CsTlIn₂I₄ [P2/m, #10] | LAK (remark: doubtful: it includes the strain energy of another functional's geometry) | energy of formation -1.11 eV per atom
LaYZn₂In₂ [P3̄m1, #164] | DFT (LDA) (remark: doubtful: it includes the strain energy of another functional's geometry) | energy of formation -0.51 eV per atom
In₆P₅N [C222, #21] | DFT-PBEsol | energy of formation -0.12 eV per atom
Ti₂VGeSi₅ [C2, #5] | r2SCAN+SOC | energy of formation -0.45 eV per atom